{"formula": "Re-doped 2H-MoTe₂ (P63/mmc, 12.5% of Mo sites substituted, 1.6×10²¹ cm⁻³)", "case": "layered bulk, q = 0 dopants in a periodic supercell, cell fixed at the host r2SCAN+rVV10 lattice, dopant site mm2, spin-orbit coupling not included", "xc": "LAK on r²SCAN+rVV10 geometries", "remark": "not checked against measurements; another form is close in energy, and other methods may prefer it", "Re share of the CB edge [%]": 11, "conduction-band-edge spin splitting ΔEc (minority − majority) [eV]": -0.002}
{"formula": "R3m-phase InGaZnO₄ doped on the In site at Re/(Re + In) = 11.1 at.% (1.4×10²¹ Re atoms/cm³)", "case": "ordered uncharged dopants in a crystal with separate gallium and zinc layers, r2SCAN-optimized lattice of the undoped material, spin-orbit effects ignored", "xc": "LAK on r²SCAN geometries", "remark": "not checked against measurements", "Re share of the CB edge [%]": 1.9, "conduction-band-edge spin splitting ΔEc (minority − majority) [eV]": 0.017}